## Fe3Se (Cmcm)
r²SCAN results
magnetic moment per atom: 2.19 μ_B/atom

## vanadium titanium rhenium sulfide V2TiReS8 (#25), ordering with Pmm2 symmetry, 57% of pairs unlike
r²SCAN results
average DOS within approximately ±0.4 eV of the Fermi level: 0.197 states/eV per atom
spin polarisation in the vicinity of the Fermi level: 50.51 %
maximum local spin moment: 0.899 Bohr magnetons